Computed values

Calculations on monoclinic SiGe (C2/c) with DFT (PBEsol) yield a density of states within about 0.2 eV of the Fermi level of 0.162 states/eV per atom.
Calculations on tetragonal Ti2CoAl3 (P4mm) (at 7.5 GPa) with WC yield a density of states within about 0.2 eV of the Fermi level of 0.754 states/eV per atom.